Computed values

crystal	space group	case	method	remark	result
amorphous InGaZnO_x (In/Ga/Zn molar ratio 5/1/3)	-	Zn atom (bonded to 4 O; 2.87 Å from the defect) at an O vacancy (charge 0; the missing O was bonded to 2 In and 2 Zn; nearest metals Zn at 1.5 Å, In at 1.9 Å, In at 2.0 Å, Zn at 2.9 Å and Zn at 3.5 Å)	LAK on r2SCAN geometries	such values missed their lab check; a learned potential made the glass; the structure isn't a minimum in HSE06	quadrupole coupling C_Q of ⁶⁷Zn 22.0 MHz
amorphous InGaZnO_x (In/Ga/Zn molar ratio 1/2/1)	-	Ga atom (bonded to 4 O at 1.82 to 1.86 Å), non-defective cell, melt-quench realization 7	r2SCAN	such values missed their lab check; a learned potential made the glass	quadrupole coupling C_Q of ⁷¹Ga 11.9 MHz; field-gradient asymmetry η 0.42
Ge(100)-(2×1):H,OH with one of each on every dimer and all OH along the same edge of the row	-	surface O atom (bonded to H, and to Si of the adsorbate; donating an H bond to O; 0.1 Å below the adsorbate-free surface's top heavy atom; one of 2 alike) beside reacted SiH2I2 (split into H3IO2Si (with H2O2 from the slab, with no bond to the surface), H (on Ge) and I (on Ge)), 0.78 nm⁻² coverage	r2SCAN+rVV10	other products may be lower	bond length O-H 0.98 Å; bond length O-Si (to the adsorbate) 1.62 Å; hydrogen-bond length from H to its acceptor (donated to O) 1.74 Å
Ta2O5 (amorphous, 4.7 surface OH per nm²)	-	N atom (in C12H29N3Ta; bonded to 2 C and Ta; one of 2 alike) of the adsorbed product of the step O-H* + Ta(NtBu)(NEt2)3 → O-Ta(NtBu)(NEt2)2* + HNEt2, 0.79 nm⁻² coverage	PBEsol ΔSCF on r2SCAN+rVV10 geometries	not checked against measurements; one small patch, and a learned potential made the glass; the surface is metastable, as it has a lower form; the product may have lower forms	core-level N 1s binding-energy shift (relative to N bonded to 2 C and Ta in gaseous Ta(NtBu)(NEt2)3) -1.06 eV
alpha-Al2O3	R-3c, #167	platinum at an interstitial site (Pt(i)), charge +1, spin 1/2, about C1 symmetry, nucleus: Al with 6 O at 1.84 to 2.01 Å, 4.0 Å from the atom with the most spin	PBEsol on HSE06 geometries	-	quadrupole coupling eQVzz/h of ²⁷Al 2.29 MHz; net spin on the atom (in its Voronoi cell) 0.007 electrons
zinc-blende SiGe	F-43m	Cd on Si's site, an ordered alloy, charge -1, spin 1/2, about Cs symmetry, nucleus: Ge with 4 Si at 2.39 to 2.40 Å, 3.79 Å from the atom with the most spin	PBEsol on HSE06 geometries	sensitive to the k-mesh; the isotropic part lacks core polarization	isotropic ⁷³Ge hyperfine coupling a -5.24 MHz; axial ⁷³Ge hyperfine coupling b (A∥ = a + 2b) -1.63 MHz
hydroxylated m-HfO2(-111) with 2.3 terminal and 2.3 bridging OH per nm²	-	reaction O-HfCl3* + O → O-HfOCl2* + Cl (ligand's substitution by a radical; following O-H* + HfCl4 → O-HfCl3* + HCl; the grafted Hf is bonded to two O and one OH of the surface), in-plane supercell area of 1.31 nm²	r2SCAN+rVV10	not checked against measurements	reaction energy (from the separated reactants to the separated products) -0.49 eV
cubic Y2O3	Ia-3, #206	nitrogen substitutional on oxygen (NO), spin-polarized, total moment 2 μB at charge state +3 and 1 μB at charge state +2	DD-r2SCAN	it has rearranged away from the named sites; one charge is never the lowest (negative U); such values missed their lab check	emission width at 0 K (electron capture at charge +3) 0.59 eV